Computed values

HSE06 hybrid DFT gives tetragonal Cs3AuO2 (#136) a calculated direct band gap of 3.23 eV.
DFT (PBE) gives tetragonal CrNi4Cu2Sb (#139) a calculated density of 8.78 g cm⁻³, a decomposition energy (negative if stable) of 117 meV atom⁻¹, an atomization energy per atom of 4.07 eV per atom and a DOS at EF of 0.80 per eV per atom.